Calculated properties

| compound | symmetry | method | energy of formation [eV per atom] |
|---|---|---|---|
| Li3Lu2ScPt3Pb3 | Imm2 | DFT-r2SCAN | -0.81 |